Relaxed structures from a DFT study of S on Ru's site at the intrinsic stacking fault on (111) in Ru (Fm-3m)

They can include metastable forms, forms that only their symmetry keeps from distorting, and reference structures, such as a clean host or a free molecule. Many lattices were held, and may come from another functional. Learned potentials proposed many of the starting structures, and made any amorphous part.

A periodic cell with the fault and a point defect at one site (131 Ru and 1 S atoms), relaxed in r2SCAN:
132
Lattice="8.0307 -4.6366 0 0 9.2731 0 0 0 23.9451" pbc="T T T"
Ru 6.694 -2.317 0.041
Ru 0.001 -0.001 0.037
Ru 2.681 -0.004 0.039
Ru 1.338 2.32 0.041
Ru 4.023 2.321 0.041
Ru 6.689 2.317 0.041
Ru 0.001 4.628 0.042
Ru 5.351 4.633 0.039
Ru 1.343 6.954 0.041
Ru 4.009 6.957 0.041
Ru 5.354 -0.002 0.055
Ru 2.678 4.635 0.055
Ru 4.028 -0.774 2.218
Ru 6.685 -0.767 2.22
Ru 0.001 1.54 2.219
Ru 5.354 1.536 2.222
Ru 1.347 3.869 2.22
Ru 4.004 3.863 2.218
Ru 6.7 3.867 2.223
Ru 2.678 6.172 2.222
Ru 1.332 8.503 2.223
Ru 2.664 1.534 2.27
Ru 0.001 6.185 2.26
Ru 5.368 6.17 2.27
Ru 6.664 -3.839 4.377
Ru 5.345 -1.55 4.415
Ru 2.663 -1.523 4.428
Ru 1.367 0.798 4.377
Ru 4.019 0.787 4.418
Ru 6.7 0.774 4.416
Ru 0.001 3.075 4.444
Ru 2.687 3.086 4.415
Ru 5.369 3.113 4.428
Ru 1.332 5.411 4.416
Ru 4.012 5.423 4.418
Ru 0.001 7.706 4.37
Ru 4.012 -2.312 6.592
Ru 6.673 -2.266 6.596
Ru 2.738 0.016 6.591
Ru 5.342 -0.046 6.596
Ru 4.02 2.324 6.592
Ru 6.657 2.274 6.592
Ru 1.359 2.371 6.596
Ru 0.001 4.641 6.599
Ru 2.69 4.59 6.596
Ru 5.294 4.653 6.591
Ru 1.375 6.911 6.592
S 0.001 8.86 6.715
Ru 5.368 -3.088 8.788
Ru 1.362 -0.773 8.83
Ru 4.002 -0.771 8.81
Ru 6.704 -0.763 8.808
Ru 2.664 1.548 8.788
Ru 0.001 1.608 8.848
Ru 5.351 1.558 8.811
Ru 1.328 3.873 8.808
Ru 4.03 3.866 8.81
Ru 6.67 3.864 8.83
Ru 0.001 6.187 8.809
Ru 2.681 6.195 8.811
Ru 6.692 -3.859 10.971
Ru 2.675 -1.543 10.952
Ru 5.351 -1.543 10.971
Ru 1.34 0.778 10.971
Ru 4.014 0.776 10.97
Ru 6.693 0.777 10.971
Ru 0.001 3.088 10.95
Ru 2.68 3.093 10.971
Ru 5.357 3.094 10.952
Ru 1.339 5.413 10.971
Ru 4.018 5.413 10.97
Ru 0.001 7.73 10.973
Ru 5.356 -3.091 13.073
Ru 1.339 -0.771 13.079
Ru 4.014 -0.772 13.074
Ru 6.694 -0.772 13.073
Ru 0.001 1.545 13.084
Ru 2.676 1.546 13.073
Ru 5.354 1.546 13.076
Ru 1.338 3.865 13.073
Ru 4.018 3.864 13.074
Ru 6.693 3.866 13.079
Ru 0.001 6.184 13.074
Ru 2.678 6.183 13.076
Ru 6.7 -3.868 15.242
Ru 5.35 -1.542 15.24
Ru 1.332 0.769 15.242
Ru 4.022 0.772 15.238
Ru 6.689 0.767 15.237
Ru 0.001 3.09 15.232
Ru 2.682 3.095 15.24
Ru 5.354 3.089 15.233
Ru 1.343 5.403 15.237
Ru 4.01 5.408 15.238
Ru 0.001 7.732 15.242
Ru 2.678 7.725 15.233
Ru 6.691 -2.322 17.443
Ru 2.677 -0.001 17.445
Ru 5.354 -0.003 17.441
Ru 1.341 2.315 17.443
Ru 4.013 2.315 17.442
Ru 6.695 2.315 17.444
Ru 0.001 4.636 17.445
Ru 2.677 4.634 17.441
Ru 5.355 4.636 17.445
Ru 1.337 6.952 17.444
Ru 4.019 6.952 17.442
Ru 0.001 9.27 17.442
Ru 4.017 -0.776 19.616
Ru 6.692 -0.776 19.616
Ru 0.001 1.543 19.618
Ru 2.679 1.543 19.616
Ru 5.355 1.542 19.616
Ru 1.339 3.86 19.616
Ru 4.015 3.861 19.616
Ru 6.692 3.859 19.618
Ru 0.001 6.177 19.616
Ru 2.677 6.178 19.616
Ru 5.353 6.179 19.616
Ru 1.34 8.496 19.618
Ru 5.354 -1.551 21.804
Ru 1.34 0.77 21.803
Ru 4.013 0.771 21.802
Ru 6.696 0.771 21.804
Ru 0.001 3.088 21.81
Ru 2.678 3.085 21.804
Ru 5.354 3.088 21.811
Ru 1.336 5.407 21.804
Ru 4.019 5.408 21.802
Ru 6.692 5.407 21.803
Ru 0.001 7.724 21.803
Ru 2.678 7.724 21.811

A periodic cell with the fault and a point defect at one site (131 Ru and 1 S atoms), relaxed in r2SCAN:
132
Lattice="8.0307 -4.6366 0 0 9.2731 0 0 0 23.9451" pbc="T T T"
Ru 6.691 -2.308 0.041
Ru 8.023 -0.007 0.038
Ru 1.311 2.339 -0.002
Ru 4.044 2.339 -0.002
Ru 6.694 2.329 0.041
Ru 5.362 4.629 0.038
Ru 1.346 6.955 0.04
Ru 4.008 6.955 0.04
Ru 0.019 0.018 0.051
Ru 5.336 0.018 0.051
Ru 2.677 4.615 0.066
Ru 7.964 -3.076 2.224
Ru 4.044 -0.809 2.223
Ru 6.69 -0.767 2.227
Ru 8.021 1.501 2.235
Ru 5.421 1.561 2.224
Ru 1.317 3.914 2.227
Ru 4.038 3.914 2.227
Ru 6.695 3.87 2.227
Ru 5.364 6.137 2.235
Ru 2.677 6.188 2.235
Ru 1.31 8.464 2.223
S 2.677 1.152 2.477
Ru 6.702 -3.863 4.431
Ru 2.677 -1.546 4.427
Ru 5.359 -1.539 4.433
Ru 6.683 0.773 4.431
Ru 0.013 3.091 4.404
Ru 5.341 3.091 4.404
Ru 8.026 3.098 4.433
Ru 1.349 5.419 4.426
Ru 4.006 5.419 4.426
Ru 1.309 0.771 4.457
Ru 4.045 0.771 4.457
Ru 2.677 3.147 4.466
Ru 4.021 -2.321 6.603
Ru 6.686 -2.319 6.6
Ru 2.677 0.006 6.606
Ru 5.355 -0.005 6.585
Ru 8.025 0.007 6.607
Ru 1.344 2.318 6.601
Ru 4.01 2.318 6.601
Ru 6.699 2.318 6.6
Ru 2.677 4.621 6.568
Ru 5.36 4.643 6.607
Ru 8.03 4.632 6.585
Ru 1.333 6.952 6.603
Ru 5.353 -3.091 8.796
Ru 1.343 -0.772 8.808
Ru 4.011 -0.772 8.808
Ru 6.698 -0.771 8.809
Ru 2.677 1.547 8.807
Ru 0 1.552 8.81
Ru 5.354 1.552 8.81
Ru 1.334 3.869 8.809
Ru 4.021 3.869 8.809
Ru 6.687 3.865 8.809
Ru 0.001 6.182 8.796
Ru 2.677 6.193 8.812
Ru 6.692 -3.864 10.966
Ru 2.677 -1.546 10.966
Ru 5.355 -1.545 10.969
Ru 1.338 0.774 10.967
Ru 4.016 0.774 10.967
Ru 6.693 0.772 10.966
Ru 0.001 3.091 10.967
Ru 2.677 3.093 10.967
Ru 5.354 3.091 10.967
Ru 8.03 3.091 10.969
Ru 1.339 5.411 10.967
Ru 4.016 5.411 10.967
Ru 1.339 -0.774 13.071
Ru 4.015 -0.774 13.071
Ru 6.693 -0.774 13.074
Ru 0.001 1.544 13.073
Ru 2.677 1.544 13.071
Ru 5.354 1.544 13.073
Ru 1.339 3.862 13.072
Ru 4.015 3.862 13.072
Ru 6.693 3.863 13.074
Ru 0 6.181 13.07
Ru 2.677 6.18 13.074
Ru 5.354 6.181 13.07
Ru 5.353 -1.549 15.234
Ru 8.028 -1.547 15.236
Ru 1.338 0.769 15.237
Ru 4.016 0.769 15.237
Ru 6.693 0.771 15.233
Ru 2.677 3.088 15.236
Ru 5.357 3.09 15.236
Ru 1.337 5.406 15.234
Ru 4.017 5.406 15.234
Ru 6.692 5.408 15.233
Ru 0.001 7.724 15.234
Ru 2.677 7.722 15.236
Ru 6.695 -2.32 17.436
Ru 2.677 -0.004 17.438
Ru 5.355 -0.004 17.446
Ru 1.338 2.315 17.437
Ru 4.017 2.315 17.437
Ru 6.69 2.317 17.436
Ru -0.001 4.63 17.438
Ru 2.677 4.633 17.446
Ru 5.355 4.63 17.438
Ru 1.342 6.951 17.438
Ru 4.012 6.951 17.438
Ru 0 9.269 17.446
Ru 8.027 -3.097 19.606
Ru 4.02 -0.777 19.608
Ru 6.686 -0.773 19.608
Ru 2.677 1.542 19.604
Ru 5.359 1.54 19.606
Ru 1.339 3.863 19.608
Ru 4.015 3.863 19.608
Ru 6.7 3.864 19.608
Ru 0 6.178 19.625
Ru 2.677 6.17 19.607
Ru 5.354 6.178 19.625
Ru 1.335 8.496 19.608
Ru 5.356 -1.559 21.795
Ru 2.677 -1.542 21.84
Ru 1.345 0.774 21.794
Ru 4.009 0.774 21.794
Ru 6.705 0.769 21.792
Ru 0.014 3.076 21.847
Ru 2.677 3.082 21.793
Ru 5.34 3.076 21.847
Ru 8.029 3.078 21.795
Ru 1.332 5.413 21.794
Ru 4.023 5.413 21.794
Ru 6.68 5.406 21.792
Ru 2.677 -0.032 23.925

A periodic cell with the fault and a point defect at one site (131 Ru and 1 S atoms), relaxed in r2SCAN:
132
Lattice="8.0307 -4.6366 0 0 9.2731 0 0 0 23.9451" pbc="T T T"
Ru 4.011 -2.315 0.042
Ru 6.672 -2.274 0.041
Ru 2.742 0.014 0.038
Ru 5.344 -0.043 0.048
Ru 4.02 2.321 0.042
Ru 6.664 2.28 0.038
Ru 1.358 2.363 0.042
Ru 0 4.639 0.048
Ru 2.688 4.593 0.048
Ru 5.288 4.651 0.038
Ru 1.367 6.915 0.038
S 0.005 8.877 0.306
Ru 5.367 -3.095 2.211
Ru 4.006 -0.777 2.238
Ru 6.704 -0.767 2.233
Ru 2.665 1.541 2.211
Ru 5.35 1.549 2.24
Ru 1.328 3.87 2.234
Ru 4.026 3.859 2.238
Ru 0 6.178 2.235
Ru 2.682 6.185 2.24
Ru 1.374 -0.781 2.267
Ru 0.001 1.602 2.274
Ru 6.659 3.856 2.265
Ru 5.351 -1.541 4.432
Ru 1.333 0.767 4.425
Ru 4.024 0.766 4.426
Ru 6.686 0.766 4.428
Ru 0.001 3.067 4.397
Ru 2.681 3.095 4.432
Ru 5.355 3.081 4.415
Ru 1.347 5.403 4.428
Ru 4.009 5.403 4.426
Ru 6.7 5.403 4.425
Ru 0.001 7.731 4.431
Ru 2.678 7.718 4.416
Ru 4.022 -2.322 6.599
Ru 6.69 -2.316 6.6
Ru 0.001 -0.001 6.596
Ru 2.679 0.002 6.601
Ru 5.356 -0.003 6.588
Ru 1.343 2.321 6.6
Ru 4.011 2.315 6.599
Ru 6.696 2.314 6.599
Ru 0.001 4.641 6.602
Ru 2.677 4.634 6.588
Ru 5.354 4.638 6.601
Ru 1.337 6.951 6.599
Ru 5.357 -3.094 8.805
Ru 1.341 -0.774 8.803
Ru 4.013 -0.774 8.802
Ru 6.695 -0.775 8.802
Ru 0.001 1.548 8.803
Ru 2.675 1.543 8.805
Ru 5.353 1.548 8.806
Ru 1.337 3.862 8.802
Ru 4.019 3.862 8.801
Ru 6.691 3.863 8.803
Ru 0.001 6.183 8.804
Ru 2.679 6.185 8.806
Ru 6.692 -3.863 10.965
Ru 2.677 -1.545 10.962
Ru 5.355 -1.544 10.965
Ru 1.339 0.773 10.965
Ru 4.016 0.772 10.965
Ru 6.691 0.773 10.965
Ru 0 3.091 10.963
Ru 2.676 3.092 10.965
Ru 5.354 3.091 10.962
Ru 1.34 5.409 10.965
Ru 4.016 5.409 10.965
Ru 0 7.728 10.964
Ru 5.353 -3.09 13.072
Ru 1.339 -0.773 13.072
Ru 4.015 -0.771 13.07
Ru 6.692 -0.773 13.07
Ru 0 1.547 13.07
Ru 2.677 1.547 13.072
Ru 5.355 1.546 13.069
Ru 1.339 3.863 13.07
Ru 4.016 3.865 13.07
Ru 6.691 3.864 13.072
Ru 0 6.183 13.072
Ru 2.676 6.183 13.069
Ru 6.69 -3.862 15.229
Ru 2.675 -1.543 15.237
Ru 5.354 -1.548 15.231
Ru 1.34 0.774 15.229
Ru 4.011 0.775 15.229
Ru 6.696 0.775 15.23
Ru 0 3.089 15.237
Ru 2.676 3.089 15.231
Ru 5.355 3.094 15.237
Ru 1.334 5.411 15.23
Ru 4.019 5.412 15.229
Ru 0 7.727 15.23
Ru 4.009 -2.315 17.436
Ru 6.691 -2.314 17.434
Ru -0.001 0.001 17.431
Ru 2.681 0 17.432
Ru 1.339 2.322 17.434
Ru 4.02 2.321 17.435
Ru 6.688 2.317 17.435
Ru -0.001 4.63 17.433
Ru 5.348 4.636 17.432
Ru 1.342 6.953 17.435
Ru 5.353 0 17.451
Ru 2.676 4.637 17.451
Ru 8.03 -3.097 19.6
Ru 1.33 -0.768 19.601
Ru 4.026 -0.772 19.603
Ru 6.684 -0.767 19.603
Ru 5.352 1.537 19.605
Ru 8.03 1.556 19.645
Ru 1.345 3.869 19.603
Ru 4.003 3.865 19.603
Ru 6.699 3.869 19.601
Ru 2.678 6.174 19.605
Ru 2.66 1.533 19.651
Ru 5.368 6.169 19.651
Ru -0.001 7.695 21.74
Ru 6.661 -3.84 21.758
Ru 5.345 -1.554 21.797
Ru 2.657 -1.527 21.81
Ru 1.368 0.796 21.758
Ru 4.015 0.785 21.8
Ru 6.7 0.774 21.799
Ru 0 3.071 21.825
Ru 2.685 3.083 21.797
Ru 5.373 3.11 21.81
Ru 1.329 5.411 21.799
Ru 4.015 5.421 21.8
